First-principles data

Within r²SCAN on HSE06 geometries, Cr on Ga's site in InGaZnO4 in P2/m (Ga and Zn ordered in rows, charge +2, spin 1/2, about Cs symmetry, nucleus: Ga with 5 O at 1.86 to 2.10 Å, 3.33 Å from the atom with the most spin, mean of 2 alike) (remark: the isotropic part lacks core polarization; in a test radical the isotropic part was over 25% off the all-electron value) is found to have an isotropic ⁶⁹Ga hyperfine coupling a of 7.18 MHz and an axial ⁶⁹Ga hyperfine coupling b (A∥ = a + 2b) of 0.39 MHz. Within hybrid DFT (HSE06), Cr on Ga's site in wurtzite GaN in P63mc (charge +1, spin 1, about C3v symmetry, nucleus: Ga with 4 N at 1.93 to 1.99 Å, 3.2 Å from the atom with the most spin, mean of 6 alike) (remark: the isotropic part lacks core polarization) is found to have an isotropic ⁶⁹Ga hyperfine coupling a of 24.9 MHz and an axial ⁶⁹Ga hyperfine coupling b (A∥ = a + 2b) of 1.64 MHz. Within hybrid DFT (HSE06), the Oᵢ–Al_Ga pair in β-Ga₂O₃ in C2/m (charge -1, spin 1/2, on the Ga site with 6 O at a mean 2.00 Å, about C1 symmetry, nucleus: Ga with 6 O at 1.93 to 2.15 Å, 2.54 Å from the atom with the most spin) (remark: this charge is never the stable one; the isotropic part lacks core polarization) is found to have an isotropic ⁶⁹Ga hyperfine coupling a of -30.6 MHz and an axial ⁶⁹Ga hyperfine coupling b (A∥ = a + 2b) of -0.83 MHz.